{"formula": "MoVS3Se", "sg": "Cm", "xc": "r2SCAN+D3(BJ)+SOC", "formation energy [eV atom⁻¹]": -0.98}
{"formula": "TiMo2", "sg": "I4/mmm", "xc": "DFT-LDA", "remark": "doubtful: it includes the strain energy of another functional's geometry", "formation energy [eV atom⁻¹]": -0.16}
{"formula": "ZrTa2MoS8", "sg": "Pmm2", "xc": "rVV10", "formation energy [eV atom⁻¹]": -1.15}
{"formula": "Ca2PN3", "sg": "Cmce", "xc": "DFT-LDA", "remark": "doubtful: it includes the strain energy of another functional's geometry", "formation energy [eV atom⁻¹]": -1.51}
{"formula": "La4Ga2Al", "sg": "R-3m", "xc": "SOGGA", "remark": "doubtful: it includes the strain energy of another functional's geometry", "formation energy [eV atom⁻¹]": -0.34}
{"formula": "LiFeTi2O6", "sg": "R3", "xc": "HSE", "remark": "not the ground state", "formation energy [eV atom⁻¹]": -2.70}
{"formula": "BaMg6Au4", "sg": "P-6m2", "xc": "r2SCAN+D4", "remark": "doubtful: it includes the strain energy of another functional's geometry", "formation energy [eV atom⁻¹]": -0.56}
{"formula": "Pd4BiAs3", "sg": "Imm2", "xc": "r²SCAN", "formation energy [eV atom⁻¹]": -0.32}
{"formula": "V2CAs2", "sg": "R-3m", "xc": "vdW-DF-cx", "remark": "doubtful: it includes the strain energy of another functional's geometry", "formation energy [eV atom⁻¹]": -0.42}
{"formula": "Zr5Ti2N7", "sg": "R-3m", "xc": "r2SCAN+SOC", "remark": "doubtful: it includes the strain energy of another functional's geometry", "formation energy [eV atom⁻¹]": -1.91}
{"formula": "BaSrIn4O8", "sg": "Pm", "xc": "rSCAN", "formation energy [eV atom⁻¹]": -2.21}
{"formula": "Sc2In2Al3N7", "sg": "R-3m", "xc": "HSE", "remark": "doubtful: it includes the strain energy of another functional's geometry", "formation energy [eV atom⁻¹]": -1.00}
{"formula": "TiVWFe9", "sg": "R3m", "xc": "MS-B86bl", "remark": "doubtful: it includes the strain energy of another functional's geometry", "formation energy [eV atom⁻¹]": 0.09}
{"formula": "NaLi3S4", "sg": "C222", "xc": "BLYP", "remark": "doubtful: it includes the strain energy of another functional's geometry", "formation energy [eV atom⁻¹]": -0.99}
{"formula": "K4Ag3AuC8", "sg": "Fmmm", "xc": "HSE", "formation energy [eV atom⁻¹]": 0.32}
{"formula": "Au5Sn4", "sg": "I4/m", "xc": "MACE-MPA-0 (machine-learned potential)", "formation energy [eV atom⁻¹]": -0.07}
{"formula": "Cs2RbK2LiBi2", "sg": "R3m", "xc": "r²SCAN", "formation energy [eV atom⁻¹]": -0.54}
{"formula": "K2In2I5Br", "sg": "P1", "xc": "r²SCAN", "formation energy [eV atom⁻¹]": -1.21}
{"formula": "SrNiS3", "sg": "P63/mmc", "xc": "DFT-LDA", "remark": "doubtful: it includes the strain energy of another functional's geometry", "formation energy [eV atom⁻¹]": -0.99}
{"formula": "SiTe", "sg": "P-3m1", "xc": "r2SCAN+rVV10", "formation energy [eV atom⁻¹]": 0.05}
{"formula": "Hf2SSe3", "sg": "P21/m", "case": "2D sheet, layer count 1", "xc": "MACE-MPA-0+D3(BJ) (machine-learned potential)", "formation energy [eV atom⁻¹]": -1.36}
{"formula": "InPS3Se", "sg": "P1", "xc": "TM", "remark": "doubtful: it includes the strain energy of another functional's geometry", "formation energy [eV atom⁻¹]": -0.40}
{"formula": "Ir5Cu2", "sg": "Immm", "xc": "DFT-LDA", "remark": "doubtful: it includes the strain energy of another functional's geometry", "formation energy [eV atom⁻¹]": 0.12}
{"formula": "Au2SbTe", "sg": "R-3m", "xc": "HSE", "remark": "doubtful: it includes the strain energy of another functional's geometry", "formation energy [eV atom⁻¹]": 0.01}
{"formula": "MgPd2Ag6", "sg": "C2/m", "xc": "BLYP", "remark": "doubtful: it includes the strain energy of another functional's geometry", "formation energy [eV atom⁻¹]": -0.14}
{"formula": "Ti8Ir2AgAu", "sg": "I4/mmm", "xc": "DFT-LDA", "remark": "doubtful: it includes the strain energy of another functional's geometry", "formation energy [eV atom⁻¹]": -0.46}
{"formula": "Sc4CoPd2Zn", "sg": "R-3m", "xc": "GGA-PBEsol", "formation energy [eV atom⁻¹]": -0.62}
{"formula": "La5Tl3", "sg": "I4/mcm", "xc": "WC", "remark": "doubtful: it includes the strain energy of another functional's geometry", "formation energy [eV atom⁻¹]": -0.36}
{"formula": "Sc4AsSe4", "sg": "I4/m", "xc": "MACE-MPA-0 (machine-learned potential)", "formation energy [eV atom⁻¹]": -1.59}
{"formula": "TiZnIn2", "sg": "P4/mmm", "xc": "r²SCAN", "formation energy [eV atom⁻¹]": -0.17}
{"formula": "TcPtO4", "sg": "P21/c", "xc": "AM05", "remark": "doubtful: it includes the strain energy of another functional's geometry", "formation energy [eV atom⁻¹]": -1.01}
{"formula": "CaAgSb", "sg": "Pnma", "xc": "r²SCAN", "formation energy [eV atom⁻¹]": -0.80}